[rev-vdW-DF2] Mn single atom on defective free-standing 1H-TaS2 monolayer with one missing Ta atom, where it lands, in a periodic sheet of 47 atoms: work function (on the atom's side) = 6.11 eV
[ωB97X-D3(BJ)] gaseous SeHEt, name: ethylhydridoselenium: Hirshfeld charge on the Se atom = -0.04 e, Hirshfeld charge on the lone H on the central Se = 0.04 e, Hirshfeld charge on the ethyl ligand = 0.00 e
[GGA-PBEsol] TiSi2 (Fddd), Si randomly substituted for Ti, 2.9 per 100 lattice sites, or 9% of the Ti sites: density = 4.09 g/cm³, volume change from the perfect crystal with as many sites (uncertain by 0.5 points or more) = 0.5 %
[transition-state theory on rev-vdW-DF2//r2SCAN+rVV10] clean (111) facet of Pt, tricarbonyl(trimethylenemethane)ruthenium adsorbed on a full inhibitor layer of aniline (bound by aniline → aniline*; 1.8 per nm²), 1.67 nm² cell (remark: not checked against measurements; it binds more strongly between the inhibitors; rates may be too high at low temperature; with estimated vibrations): log10 of the rate constant of molecular desorption in s⁻¹ (150 °C) = 12.1
[TASK on r2SCAN+rVV10 geometries] MFM capacitor at V = 0 (film: Pca21 ZrO2 (001), both electrodes: W (110)), 6 cation planes thick, bcc W strained to fit the film, abrupt single-domain model, polarization counted from cubic fluorite (remark: the same calculation in r2SCAN+rVV10 missed its lab check; the film is so thin that its interfaces distort its middle; includes any change in the interface's bonding): change in the electron barrier on polarization switching (pointing away from the electrode minus toward it) = -0.19 eV
[r2SCAN+rVV10] AlN (wurtzite), Sc content 16.7% of cation sites, stress-free, one quasi-random Al40Sc8N48 cell: effective coordination number of Al = 4.0, mean bond length of Al = 1.898 Å, effective coordination number of Sc = 4.0, mean bond length of Sc = 2.063 Å, effective coordination number of N = 3.9, mean bond length of N = 1.915 Å
[HSE] Si monovacancy near the interface between Si4O5N2 and Si(001), 8.9 Å into the Si from interface 2, at a site bonded to 4 Si (remark: one site in one model; a broken-symmetry spin state): net spin moment (charge state 0) = 0.00 μB, shortest distance across the vacancy, Si-Si (charge state 0) = 2.86 Å, largest Hirshfeld spin of one atom, on Si (charge state 0) = -0.45 μB
[r²SCAN] reduced-density amorphous InGaZnO4 (ρ = 5.24 g cm⁻³), O atom (bonded to 1 In, 1 Ga and 1 Zn; 3.09 Å from the defect) at an O vacancy holding one H (charge +1; as H on metal; the missing O was bonded to 2 In, 1 Ga and 1 Zn; nearest metals Ga at 1.8 Å, Zn at 2.0 Å, In at 2.5 Å, In at 3.1 Å and In at 3.7 Å) (remark: not checked against measurements; a learned potential made the glass; without the cell's charged background, about 0.2 eV higher per unit of positive charge; with the core hole its sign may differ): initial-state O 1s binding-energy shift (relative to its element's mean in the defect-free film) = 0.11 eV, initial-state O 1s binding-energy shift (relative to the same atom without the defect) = -0.15 eV
[DD-RSH-CAM] B-Ta2O5 (C2/c), Al interstitial defect (Al_{i}) (remark: this charge state isn't settled): distance from the Al atom to its nearest neighbour, O (charge +3) = 1.84 Å, distance from the Al atom to its nearest neighbour, O (charge +2) = 1.83 Å
[PBEsol on r2SCAN+rVV10 geometries] rutile TiO2 with 1 W for Ti and 2 N for O in 8 formula units, lowest arrangement found, stress-free, space group Cm, the ideal rutile cell's axes a ≤ b (remark: not checked against measurements): mean Born effective charge of Ti along a = 6.25 e, mean Born effective charge of Ti along b = 6.25 e, mean Born effective charge of Ti along c = 7.52 e, mean Born effective charge of W along a = 6.98 e, mean Born effective charge of W along b = 6.98 e, mean Born effective charge of W along c = 7.24 e
[r2SCAN+rVV10] 3-layer WSe2 structure ordered AbA, CaC, AcA from bottom to top, sites lettered from the bottom, anions in capitals (remark: not checked against measurements): mean electrostatic potential at layer 2's atoms minus layer 1's (from the bottom) = 53.6 mV, electron transfer upward from layer 1 to layer 2 = -1.49 ×10¹² cm⁻², mean electrostatic potential at layer 3's atoms minus layer 2's (from the bottom) = -6.6 mV, electron transfer upward from layer 2 to layer 3 = 0.11 ×10¹² cm⁻²
[LDA on PBEsol geometries] Ta (Im-3m), Al randomly substituted for Ta, 12.0 per 100 lattice sites: density of states at the Fermi level = 1.0 states/(eV atom)
[r2SCAN ΔSCF] amorphous ternary oxide containing indium and gallium in a mole ratio of 3 to 1, O atom (of those within 4 Å) whose 1s level changes most at an O vacancy (charge +2) (remark: not checked against measurements; a learned potential made the glass; without the cell's charged background, about 0.2 eV higher per unit of positive charge; some sites include a lasting rearrangement of the glass): core-level O 1s binding-energy shift (relative to its element's mean in the defect-free film, mean over 16 sites) = 0.39 eV, core-level O 1s binding-energy shift (relative to its element's mean in the defect-free film, lowest of 16 sites) = -0.10 eV, core-level O 1s binding-energy shift (relative to its element's mean in the defect-free film, highest of 16 sites) = 1.10 eV, core-level O 1s binding-energy shift (relative to its element's mean in the defect-free film, mean over the 5 sites where it's bonded to 2 In and 1 Ga) = 0.32 eV, core-level O 1s binding-energy shift (relative to its element's mean in the defect-free film, mean over the 4 sites where it's bonded to 3 In and 1 Ga) = 0.27 eV, core-level O 1s binding-energy shift (relative to its element's mean in the defect-free film, mean over the 4 sites where it's bonded to 4 In) = 0.32 eV
[PBE0-D3(BJ) on r2SCAN+rVV10 geometries] hydrogenated amorphous silicon carbonitride (SiCN:H) with 21% H (modelled as Si46N32C26H28), reaction Si-C + NH3 → Si-NH2 + H-C of one molecule with one Si-C bond, at one 1.92 Å bond picked for a low transition state, with the attacked Si bonded to 1 H, 1 N and 2 C, and the leaving C to 1 H and 3 Si at angles of 97°, 112° and 133° to the bond (remark: the glass is a bond-switching model; this glass's gap and easiest reactions may be those of defects): calculated gap of the cell at Γ (before the molecule comes) = 4.64 eV, calculated gap of the cell at Γ (with the molecule beside it, before it reacts) = 4.60 eV, calculated gap of the cell at Γ (at the transition state) = 4.17 eV, calculated gap of the cell at Γ (in the product) = 4.44 eV
[transition-state theory on rev-vdW-DF2 on r2SCAN+rVV10 geometries] BPSG dielectric containing three boron and two phosphorus atoms per 14 silicon atoms (represented by Si28B6P4O75), one HCl molecule (remark: not checked against measurements; the glass is a bond-switching model; for the intact gas, which may also react with the glass; uncertain by an order of magnitude or more; a real film may be far more permeable; in some cells the gas reacts beyond the saddle, or the top is approximate, as no saddle converged): log10 of the permeability in mol/(m s Pa) (dilute gas, 200 °C, median over 5 cells) = -26.6, log10 of the permeability in mol/(m s Pa) (dilute gas, 400 °C, median over 5 cells) = -23.2, log10 of the permeability in mol/(m s Pa) (dilute gas, 900 °C, median over 5 cells) = -19.8
[ωB97M-V//ωB97X-D3(BJ)] reaction GeH(NH2)(g) → GeH(g) + NH2(g) (remark: not checked against measurements): bond dissociation energy at 0 K = 3.74 eV
[CCSD(T)//ωB97X-D3(BJ)] HfBr + Cl⁺ + 2e⁻ channel in the electron ionization of gas-phase HfClBr (remark: not checked against measurements): thermochemical threshold energy at 0 K = 18.10 eV
[detailed balance with unit sticking on optB88-vdW//rev-vdW-DF2] SiF2I2 adsorbed at the (011) face of IrSi with Si termination (axis convention b < a < c) (remark: the same calculation in rev-vdW-DF2 missed its lab check on binding energies): log10 of the desorption rate constant in s⁻¹ (200 °C) = 9.8, log10 of the desorption rate constant in s⁻¹ (300 °C) = 11.0, log10 of the desorption rate constant in s⁻¹ (400 °C) = 11.8
[PBEsol on rescaled r2SCAN geometries] Ru (P63/mmc), O trapped at a vacancy, vacancies in equilibrium, under 1 bar of O2, if no compound forms (remark: not checked against measurements): log10 of the solubility in O atoms per host atom (100 °C) = -25.5, log10 of the solubility in O atoms per host atom (400 °C) = -16.1, log10 of the solubility in O atoms per host atom (800 °C) = -11.7
[GGA-PBEsol] SmAlO3 with the perovskite structure, stress-free, space group Pnma, pseudocubic axes a ≤ b ≤ c: lattice constant a = 3.729 Å, lattice constant b = 3.735 Å, lattice constant c = 3.735 Å, volume per formula unit = 52.02 Å³
[DD-RSH-CAM] Pb2ZrTiO6 (R3m), substitutional C on the O site (C_{O}), on the 9b site with 1 Zr + 1 Ti + 1 Pb neighbours at a mean 2.19 Å (remark: an unsure finite-size correction): transition level above valence band (+6/+4) = 2.59 eV, transition level below conduction band (+6/+4) = 1.79 eV
[ωB97X-D3(BJ)] pre-reaction complex of the gas-phase protolysis AlF3 + H2O2 → Al(OOH)F2 + HF, singlet: H-F distance (bond that the reaction forms) = 1.85 Å, H-F Mayer bond order (bond that the reaction forms) = 0.06
[transition-state theory on ωB97M-V//r2SCAN+rVV10] amorphous SiO2 surface with an OH density of 4.1 nm⁻², reaction O-H* + Ru(EtCp)(dmpd) → O-Ru(EtCp)* + Hdmpd (Ru(EtCp)(dmpd) = (2,4-dimethylpentadienyl)(ethylcyclopentadienyl)ruthenium), 1.45 nm² cell, gas at 10 Pa (remark: not checked against measurements; one patch of a glass that a learned potential made; the slab has a lower form): Arrhenius activation energy of desorption of the gaseous product (250 °C) = 1.54 eV, log10 of the rate constant of desorption of the gaseous product in s⁻¹ (250 °C) = 4.8
[r2SCAN+rVV10] polar orthorhombic (Pca21) Hf0.5Zr0.5O2 with La on 6.25% of the cation sites and Ta on 6.25% of the cation sites, stress-free, one quasi-random Hf14Zr14La2Ta2O64 cell, uniform polarization reversal with oxygen crossing the cation planes, through Pbcm (remark: not checked against measurements): switching barrier = 134.0 meV per formula unit, energy of the reversed state relative to the start, with the dopants left in place = 0.7 meV per formula unit, spontaneous polarization (half the charge switched along c) = 67.8 μC/cm²